Simulation summary

Pd3Se2 (Cmcm, No. 63), sulfur substituting for selenium (8-fold site), 1 of 12 replaced
functional: DFT-PBEsol
substitutional energy: 0.22 eV

TiIrRhIn (I-4m2, No. 119), magnesium substituting for indium, 1 of 8 replaced
functional: DFT-PBEsol
substitutional energy: -0.18 eV

chalcopyrite CuGaS2, germanium substituting for gallium, 1 of 8 replaced
functional: AM05
remark: doubtful: it includes the strain energy of another functional's geometry
substitutional energy: 1.80 eV

Ti4GaC2Se (P-6m2), Nb substituting for Ti (site 2 of 2), 1 in 16
functional: mBEEF
remark: doubtful: it includes the strain energy of another functional's geometry
substitutional energy: 0.31 eV

Ba3SeO6 (R-3, No. 148), strontium substituting for barium (6-fold site), 1 of 9 replaced
functional: WC
remark: doubtful: it includes the strain energy of another functional's geometry
substitutional energy: -0.81 eV

Si-III, substitutional germanium impurity, 1 of 64 replaced
functional: PET-OMAD-S (machine-learned potential)
substitutional energy: 0.16 eV

Ti3Ni2Si4 (C2/m, No. 12), silver substituting for nickel, 1 of 8 replaced
functional: optPBE-vdW
remark: doubtful: it includes the strain energy of another functional's geometry
substitutional energy: 2.33 eV

TiAlN (I-4m2, No. 119), zirconium substituting for titanium, 1 of 10 replaced
functional: DFT (LDA)
remark: doubtful: it includes the strain energy of another functional's geometry
substitutional energy: 0.38 eV